{"compound": "Y3Co11B4(10-11) surface", "space_group": "P6/mmm", "system": "top layer Co, then YCo3B", "method": "r²SCAN", "work function [eV]": 4.0}
{"compound": "BaZrO3", "space_group": "I4/mcm", "system": "fluorine-on-oxygen substitution, 4a position (0, 0, 0.25), optimal growth conditions for forming this defect", "method": "r²SCAN with HSE06 band edges", "remark": "further charges may be stable", "formation energy with Fermi level at valence band top (charge +1) [eV]": -3.72, "formation energy with Fermi level at valence band top (charge 0) [eV]": 0.97}
{"compound": "HfSiO4", "space_group": "I41/amd", "system": "phosphorus-on-silicon substitution neighboring an oxygen vacancy", "method": "HSE", "binding energy (positive if they attract) (Fermi level at the valence band's top) [eV]": -0.88, "binding energy (positive if they attract) (Fermi level at mid-gap) [eV]": 1.09, "binding energy (positive if they attract) (between neutral defects) [eV]": 1.92}
{"compound": "Ca3Ni4In4(211) surface", "space_group": "I-43m", "system": "top layer In, then 2 In and, on the other side, top layer CaNiIn, then 2 Ni", "method": "r²SCAN", "mean surface energy [J/m²]": 1.10, "mean tensile surface stress averaged over directions [N/m]": 0.9}
{"compound": "Co2P-type MnFeP(101) surface", "system": "top layer MnP, then Mn", "method": "r²SCAN", "surface energy [J/m2]": 1.7}
{"compound": "lacunar spinel AlMo4S8", "space_group": "F-43m", "system": "neutral aluminum vacancy, aluminum-rich environment", "method": "r²SCAN", "defect formation energy [eV]": 4.3}
{"compound": "GeAsTe3(100) surface", "space_group": "P21/m", "system": "top layer half a layer of Ge, then Te", "method": "r²SCAN+rVV10", "work function [eV]": 4.7}
{"compound": "Nd2Ti2O5S2", "space_group": "I4/mmm", "system": "N on O's site, site 8g at 0 0.5 0.1", "method": "r²SCAN with HSE06 band edges", "remark": "4f levels left out", "transition level above valence band (0/-1) [eV]": 0.00, "transition level below conduction band (0/-1) [eV]": 2.03}
{"compound": "Cs2Ge2Se5(010) surface", "space_group": "C2/c", "system": "top layer Se, then 2 Se, from the bulk band edges", "method": "HSE", "ionization energy [eV]": 5.5}
{"compound": "SrAgAs(0001) surface", "space_group": "P63/mmc", "system": "top layer half a layer of Sr, then AgAs", "method": "r²SCAN", "remark": "The ionisation energy lies outside the usual range, so it may be wrong", "outer atoms move out from slab middle (Sr) [Å]": -0.41}
{"compound": "Pd2Si", "space_group": "P-62m", "system": "dilute P solute", "method": "r²SCAN", "remark": "it replaces Si", "heat of solution at saturation [eV]": -0.02, "change of volume [Å³ per solute atom]": 0.6}
{"compound": "Sr5BiNi2O10(103) surface", "space_group": "I4/mmm", "system": "top layer Ni, then O", "method": "r²SCAN", "work function [eV]": 3.4}
{"compound": "CuAlGeS4", "space_group": "I-4", "system": "germanium antisite on the aluminum site", "method": "HSE", "transition level above valence band (+1/0) [eV]": 2.06, "transition level below conduction band (+1/0) [eV]": 0.91, "transition level above valence band (0/-1) [eV]": 2.13, "transition level below conduction band (0/-1) [eV]": 0.84}
{"compound": "ordered Mg0.25Zn0.75S", "space_group": "P-43m", "system": "sulfur vacancy, Δμ at the growth limit of lowest defect ΔHf", "method": "r²SCAN with HSE06 band edges", "formation energy with Fermi level at valence band top (charge +2) [eV]": -1.42, "formation energy with Fermi level at valence band top (charge +1) [eV]": 0.67, "formation energy with Fermi level at valence band top (charge 0) [eV]": 2.37, "formation energy with Fermi level at valence band top (charge -1) [eV]": 5.44, "formation energy with Fermi level at valence band top (charge -2) [eV]": 8.89}
{"compound": "Ba2TmCu3O6", "space_group": "P4/mmm", "system": "(102) surface, ending in O (out of CuO) over Tm, from the bulk band edges", "method": "r²SCAN", "remark": "4f levels left out", "electron affinity [eV]": 4.3}
{"compound": "ScIr3B4", "space_group": "P63/m", "system": "neutral iridium vacancy, iridium-rich environment", "method": "r²SCAN", "defect formation energy [eV]": 3.4}